AlScLu$_2$O$_6$ (C2/m, No. 12); WC; ΔH$_f$ -3.5 eV/atom
CoLiCs$_2$I$_6$ (P$\bar{3}$m1, No. 164); DFT-HSE06 (remark: doubtful: it includes the strain energy of another functional's geometry); ΔH$_f$ -1.1 eV/atom
B$_5$AlN$_4$Sb$_2$ (R3, No. 146); DFT-HSE06 (remark: doubtful: it includes the strain energy of another functional's geometry); ΔH$_f$ 0.0 eV/atom
Cu$_2$MgCaSb$_2$ (P$\bar{3}$m1, No. 164); optPBE-vdW; ΔH$_f$ -0.4 eV/atom
GaIn$_3$Ni$_4$Ba$_2$ (P$\bar{4}$m2, No. 115); PET-OMat-S (machine-learned potential); ΔH$_f$ -0.2 eV/atom
PtBaAs$_2$ (Cmcm, No. 63); DFT-PBEsol; ΔH$_f$ -0.9 eV/atom
InFe$_2$Hf (P4/mmm, No. 123); WC (remark: doubtful: it includes the strain energy of another functional's geometry); ΔH$_f$ 0.0 eV/atom
TaNbPt3 (P4mm); PET-OMat-S (machine-learned potential); ΔH$_f$ -0.7 eV/atom
ZrPdGa (P63/mmc); DFT-HSE06; ΔH$_f$ -0.9 eV/atom
CuSi (F-43m); RPA@r2SCAN; ΔH$_f$ 0.8 eV/atom
PtVNb2 (P42/mmc, no. 131), FM state; DFT-r2SCAN (remark: doubtful: it includes the strain energy of another functional's geometry); ΔH$_f$ -0.4 eV/atom
ZrLi$_2$Rb$_2$Se$_4$ (C222, No. 21); DFT-PBEsol; ΔH$_f$ -1.3 eV/atom